## B2 CoAl in Pm-3m
a calculation of the electrons' pair interaction (RPA screening on LDA's bands) results
screened Coulomb interaction parameter μ: 0.25

## lead(II) formate in No. 19
r²SCAN+rVV10 results
bulk elastic modulus: 41 GPa

## Ba3Y4O9 in R32
MPB, on r²SCAN with the gap of HSE06 results
short-wavelength limit of anomalous group-velocity dispersion in a waveguide: 644 nm

## Al7BN8 in No. 8
MPB, on r²SCAN with the gap of HSE06 results
smallest distance between the centers of two waveguides for 450 nm light: 767 nm